{"compound": "4H-SiC", "space_group": "P63mc", "system": "Mg on Si's site next to Sc on Si's site, 4H polytype, charge -1, Cs symmetry, atom: the defect's Mg, with 4 C as neighbours", "method": "DFT-r2SCAN", "remark": "the ground state's spin is unsure", "on-site IFC along the stiffest principal axis (rest of the lattice fixed) [eV/Å²]": 15.5, "intermediate principal value of the onsite force-constant tensor Φii (all other atoms clamped) [eV/Å²]": 12.8, "on-site force constant along the softest direction (all other atoms fixed) [eV/Å²]": 11.0}